First-principles data

Q: What does DFT-r2SCAN give for the L21 AlMnCu2 (100) surface?
A: The E_ads(Cl) with this run's functional is -1.69 eV, the E_ads of OH (this calculation's functional) is -1.31 eV and the ΔE_Cl* − ΔE_OH* using the same functional as the try is -0.39 eV.